Simulation summary

At the DFT-r2SCAN level, monoclinic ordered Ta0.6875Nb0.3125 (Pm, no. 6) shows a density of electronic states at ε_F of 1.29 per eV per atom.